Simulation summary

Crystal  Symmetry  Theory  Result
Lu₂Nb₂O₇  Fd3̄m  r²SCAN  imaginary dielectric function ε2 (interband only) at 0.5 eV 3.0; imaginary dielectric function ε2 (interband only) at 0.75 eV 4.0; imaginary dielectric function ε2 (interband only) at 1 eV 2.5; imaginary dielectric function ε2 (interband only) at 1.25 eV 2.0; imaginary dielectric function ε2 (interband only) at 1.5 eV 1.8; imaginary dielectric function ε2 (interband only) at 2 eV 2.2
Pd(AsF₆)Br  P1  r²SCAN+rVV10 shifted to the HSE06 gap  photon energy hν at the 10 per micron onset of direct absorption 1.52 eV; ideal solar cell efficiency η (thickness L = 0.5 μm, direct absorption) 28.6 %
Ag₂PtO₄  C2/m  r²SCAN  calculated width of the forbidden gap in the insulating spin sub-band 1.88 eV
Na₈Si₇O₁₈  R3̄m  r²SCAN  elastic stiffness constant C11 246 GPa; elastic stiffness constant C12 93.4 GPa; elastic stiffness constant C13 71.7 GPa; elastic stiffness constant C33 220 GPa; elastic stiffness constant C44 64.1 GPa; elastic stiffness constant C14 9.1 GPa
C20H12Ag2O4  C2/c  HSE  calculated minimum direct band gap 3.75 eV; calculated band gap with SOC 3.70 eV
K₃Sb(NO₃)₃F₃  Cmc2₁  HSE  calculated band gap 5.29 eV
Sr3Pd2Zn  Pnma  r²SCAN  Zn-site Vzz 6.34 ×10²¹ V/m²; EFG asymmetry parameter η at the Zn site 0.11; Zn quadrupolar coupling magnitude 18.7 MHz; highest-frequency Zn NQR line 5.60 MHz
MgNi₃Al₉  C2/m  r²SCAN  E_f -0.33 eV atom⁻¹